First-principles data

Within r2SCAN+rVV10, Ba2Cu intermetallic (space group P63/mmc) is found to have a highest magnetic moment on any atom of 0.05 Bohr magnetons, a magnetization of 0.04 T and an abs((N_↑ − N_↓)/(N_↑ + N_↓)) at EF of 5 %.
Sr3FeGaO6 (space group Cmcm) was studied in r2SCAN+U, where its highest magnetic moment on any atom equals 3.76 Bohr magnetons, its magnetization equals 0.00 T and its ferromagnetic stabilization energy relative to the lowest competing magnetic order equals -43 meV per magnetic atom.
Within r2SCAN+U, iron rhenium oxide (FeReO5) (space group P4/n) is found to have a highest magnetic moment on any atom of 3.77 Bohr magnetons, a magnetization of 0.00 T and a ferromagnetic stabilization energy relative to the lowest competing magnetic order of -42 meV per magnetic atom.
titanium silicide (Ti2Si) (space group Fddd) was studied in DFT-r2SCAN, where its highest magnetic moment on any atom equals 0.21 Bohr magnetons, its magnetization equals 0.01 T and its abs((N_↑ − N_↓)/(N_↑ + N_↓)) at EF equals 12 %.
MnSiO3 (space group P21/c) was studied in r2SCAN+U, where its highest magnetic moment on any atom equals 4.23 Bohr magnetons, its magnetization equals 0.00 T and its ferromagnetic stabilization energy relative to the lowest competing magnetic order equals -15 meV per magnetic atom.
Within r2SCAN+rVV10, LiGdHg22Cd8S32 (space group P-42m) (remark: the magnetic order is undecided) is found to have a highest magnetic moment on any atom of 6.97 Bohr magnetons, a magnetization of 0.05 T and a ferromagnetic stabilization energy relative to the lowest competing magnetic order of 0.0 meV per magnetic atom.
Within DFT-r2SCAN, cobalt germanide (Co7Ge4) (space group P63/mmc) is found to have a highest magnetic moment on any atom of 2.00 Bohr magnetons, a magnetization of 0.56 T, an abs((N_↑ − N_↓)/(N_↑ + N_↓)) at EF of 3 % and a ferromagnetic stabilization energy relative to the lowest competing magnetic order of 13 meV per magnetic atom.
Gd3GeO5N (space group Cmc21) was studied in DFT-r2SCAN, where its highest magnetic moment on any atom equals 6.86 Bohr magnetons, its magnetization equals 0.00 T and its ferromagnetic stabilization energy relative to the lowest competing magnetic order equals -4 meV per magnetic atom.